Simulation summary

Crystal	Space group	System	Method	Remark	Result	experiment
In1 Lu2 Pd2	P4/mbm	-	GGA-PBE	doubtful	density of states within about 0.2 eV of the Fermi energy 0.585 states/eV per atom	-
rutile MgF2	P42/mnm	(100) surface, 9.4 Å film	HSE06@PBE	-	calculated direct band gap 8.712 eV	bulk MgF2 (P42/mnm): band gap 12.0 eV
ordered MgS<sub>0.25</sub>Se<sub>0.75</sub>	P-6m2	(11-20) surface plane, 4.5 Å thick layer	r²SCAN	-	calculated bandgap energy 3.23 eV	-
ordered Mo<sub>0.25</sub>W<sub>0.75</sub>S<sub>2</sub>	-	2D form	GGA-PBEsol	-	ionization potential 5.80 eV	-
Cd2 S2 Se1 Zn1	Imm2	-	GGA-PBEsol	-	unit-cell parameter a 4.061 angstrom; cell parameter along the b axis 12.13 angstrom; lattice constant c 5.783 angstrom	-
ordered Ga<sub>0.5</sub>Al<sub>0.5</sub>As<sub>0.75</sub>Sb<sub>0.25</sub>	R3m	neutral Al<sub>Ga</sub> center (next to 4 As), 32 atoms per supercell	HSE06	-	calculated largest gap near E<sub>F</sub> 0.521 eV; calculated energy gap between occupied and unoccupied states 0.521 eV	-
Au1 I4 Li1	P2<sub>1</sub>/c	2D form, 2 ML	r2SCAN+D3(BJ)	-	cleavage energy E<sub>cl</sub> 0.26 J/m^2	-
α-SnO	-	neutral V<sub>Sn</sub> center, supercell of 32 atoms, under tin-rich conditions	vdW-DF-C09	doubtful: it includes the strain energy of another functional's geometry	defect formation enthalpy ΔH<sub>f</sub> 2.78 eV	-
Si2 Sn1	C2/m	neutral Cu<sub>i</sub> center, 36 atoms per supercell	GGA-PBE	-	maximum host-atom displacement 0.076 angstrom	-
rock-salt PbTe	-	neutral V<sub>Pb</sub> center, 32 atoms per supercell	GGA-PBEsol	-	average outward movement of the atoms coordinating the defect site 0.008 angstrom; maximum host-atom displacement 0.040 angstrom	-
Ba1 O3 Te1	P2<sub>1</sub>/m	(001) surface plane, 20.3 Å thick layer	SCAN	doubtful: it includes the strain energy of another functional's geometry	surface energy γ 0.22 J/m^2	-
ZrOs2	P63/mmc	(10-10) surface, 13.4 Å film	GGA-PBEsol	-	surface energy γ 3.05 J/m^2	-